Simulation summary

gaseous CO2, name: carbon dioxide; binary-encounter-Bethe (BEB) theory on Hartree-Fock orbitals with an ωB97M-V threshold (remark: not checked against measurements); total electron-impact ionization cross section at 200 eV 3.36 Å²; total electron-impact ionization cross section at 500 eV 2.16 Å²; total electron-impact ionization cross section at 1000 eV 1.36 Å²
gaseous CrOF4, name: tetrafluorooxochromium; binary-encounter-Bethe (BEB) theory on Hartree-Fock orbitals with an ωB97M-V threshold (remark: not checked against measurements; its ionization threshold is unsure; Hartree-Fock's electronic state may differ from DFT's); total electron-impact ionization cross section at 200 eV 7.29 Å²; total electron-impact ionization cross section at 500 eV 4.99 Å²; total electron-impact ionization cross section at 1000 eV 3.23 Å²
gaseous CF2ClCF2Cl, name: 1,2-dichlorotetrafluoroethane; binary-encounter-Bethe (BEB) theory on Hartree-Fock orbitals with an ωB97M-V threshold (remark: not checked against measurements); total electron-impact ionization cross section at 200 eV 10.2 Å²; total electron-impact ionization cross section at 500 eV 6.50 Å²; total electron-impact ionization cross section at 1000 eV 4.08 Å²
gaseous GaF3(OMe2), name: (dimethyl ether)trifluorogallium; binary-encounter-Bethe (BEB) theory on Hartree-Fock orbitals with an ωB97M-V threshold (remark: not checked against measurements); total electron-impact ionization cross section at 200 eV 10.4 Å²; total electron-impact ionization cross section at 500 eV 6.85 Å²; total electron-impact ionization cross section at 1000 eV 4.39 Å²
gaseous GaF3, name: gallium trifluoride; binary-encounter-Bethe (BEB) theory on Hartree-Fock orbitals with an ωB97M-V threshold (remark: not checked against measurements; its ionization threshold is unsure); total electron-impact ionization cross section at 200 eV 5.16 Å²; total electron-impact ionization cross section at 500 eV 3.63 Å²; total electron-impact ionization cross section at 1000 eV 2.40 Å²
gaseous GaF2Cl, name: chlorodifluorogallium; binary-encounter-Bethe (BEB) theory on Hartree-Fock orbitals with an ωB97M-V threshold (remark: not checked against measurements); total electron-impact ionization cross section at 200 eV 6.19 Å²; total electron-impact ionization cross section at 500 eV 4.09 Å²; total electron-impact ionization cross section at 1000 eV 2.63 Å²
gaseous FCN, name: cyanogen fluoride; binary-encounter-Bethe (BEB) theory on Hartree-Fock orbitals with an ωB97M-V threshold (remark: not checked against measurements); total electron-impact ionization cross section at 200 eV 3.40 Å²; total electron-impact ionization cross section at 500 eV 2.17 Å²; total electron-impact ionization cross section at 1000 eV 1.36 Å²
gaseous c-C5F10, name: decafluorocyclopentane; binary-encounter-Bethe (BEB) theory on Hartree-Fock orbitals with an ωB97M-V threshold (remark: not checked against measurements; its ionization threshold is unsure); total electron-impact ionization cross section at 200 eV 14.4 Å²; total electron-impact ionization cross section at 500 eV 9.80 Å²; total electron-impact ionization cross section at 1000 eV 6.32 Å²
gaseous (CF3)2CHOH, name: hexafluoroisopropanol; binary-encounter-Bethe (BEB) theory on Hartree-Fock orbitals with an ωB97M-V threshold (remark: not checked against measurements); total electron-impact ionization cross section at 200 eV 10.6 Å²; total electron-impact ionization cross section at 500 eV 7.11 Å²; total electron-impact ionization cross section at 1000 eV 4.56 Å²
gaseous CoF2Cl, name: chlorodifluorocobalt; binary-encounter-Bethe (BEB) theory on Hartree-Fock orbitals with an ωB97M-V threshold (remark: not checked against measurements; Hartree-Fock's electronic state may differ from DFT's); total electron-impact ionization cross section at 200 eV 6.28 Å²; total electron-impact ionization cross section at 500 eV 4.12 Å²; total electron-impact ionization cross section at 1000 eV 2.63 Å²
gaseous BOCl2, name: dichlorooxoboron; binary-encounter-Bethe (BEB) theory on Hartree-Fock orbitals with an ωB97M-V threshold (remark: not checked against measurements; its ionization threshold is unsure); total electron-impact ionization cross section at 200 eV 6.59 Å²; total electron-impact ionization cross section at 500 eV 3.91 Å²; total electron-impact ionization cross section at 1000 eV 2.38 Å²
gaseous GeHF3, name: trifluorogermane; binary-encounter-Bethe (BEB) theory on Hartree-Fock orbitals with an ωB97M-V threshold (remark: not checked against measurements); total electron-impact ionization cross section at 200 eV 5.03 Å²; total electron-impact ionization cross section at 500 eV 3.32 Å²; total electron-impact ionization cross section at 1000 eV 2.11 Å²
gaseous BF2(OH), name: difluoro(hydroxy)borane; binary-encounter-Bethe (BEB) theory on Hartree-Fock orbitals with an ωB97M-V threshold (remark: not checked against measurements); total electron-impact ionization cross section at 200 eV 4.47 Å²; total electron-impact ionization cross section at 500 eV 2.97 Å²; total electron-impact ionization cross section at 1000 eV 1.90 Å²
gaseous VF5, name: vanadium pentafluoride; binary-encounter-Bethe (BEB) theory on Hartree-Fock orbitals with an ωB97M-V threshold (remark: not checked against measurements; its ionization threshold is unsure; Hartree-Fock's electronic state may differ from DFT's); total electron-impact ionization cross section at 200 eV 7.07 Å²; total electron-impact ionization cross section at 500 eV 4.87 Å²; total electron-impact ionization cross section at 1000 eV 3.15 Å²
gaseous OF2, name: oxygen difluoride; binary-encounter-Bethe (BEB) theory on Hartree-Fock orbitals with an ωB97M-V threshold (remark: not checked against measurements); total electron-impact ionization cross section at 200 eV 3.35 Å²; total electron-impact ionization cross section at 500 eV 2.28 Å²; total electron-impact ionization cross section at 1000 eV 1.47 Å²
gaseous NH2, name: amino radical; binary-encounter-Bethe (BEB) theory on Hartree-Fock orbitals with an ωB97M-V threshold (remark: not checked against measurements); total electron-impact ionization cross section at 200 eV 2.03 Å²; total electron-impact ionization cross section at 500 eV 1.23 Å²; total electron-impact ionization cross section at 1000 eV 0.751 Å²
gaseous GeHFCl2, name: dichlorofluorogermane; binary-encounter-Bethe (BEB) theory on Hartree-Fock orbitals with an ωB97M-V threshold (remark: not checked against measurements); total electron-impact ionization cross section at 200 eV 7.58 Å²; total electron-impact ionization cross section at 500 eV 4.49 Å²; total electron-impact ionization cross section at 1000 eV 2.73 Å²
gaseous ClF4, name: chlorine tetrafluoride; binary-encounter-Bethe (BEB) theory on Hartree-Fock orbitals with an ωB97M-V threshold (remark: not checked against measurements); total electron-impact ionization cross section at 200 eV 5.99 Å²; total electron-impact ionization cross section at 500 eV 4.04 Å²; total electron-impact ionization cross section at 1000 eV 2.59 Å²
gaseous NF2Cl, name: chlorodifluoroamine; binary-encounter-Bethe (BEB) theory on Hartree-Fock orbitals with an ωB97M-V threshold (remark: not checked against measurements); total electron-impact ionization cross section at 200 eV 5.45 Å²; total electron-impact ionization cross section at 500 eV 3.48 Å²; total electron-impact ionization cross section at 1000 eV 2.19 Å²
gaseous O3, name: ozone; binary-encounter-Bethe (BEB) theory on Hartree-Fock orbitals with an ωB97M-V threshold (remark: not checked against measurements; its ionization threshold is unsure; spin-contaminated); total electron-impact ionization cross section at 200 eV 3.49 Å²; total electron-impact ionization cross section at 500 eV 2.30 Å²; total electron-impact ionization cross section at 1000 eV 1.46 Å²